{"formula": "Cu2HgGeTe2S2", "sg": "Fmm2", "xc": "hybrid DFT (HSE06)", "calculated smallest direct gap [eV]": 0.55, "calculated Eg^SOC [eV]": 0.37}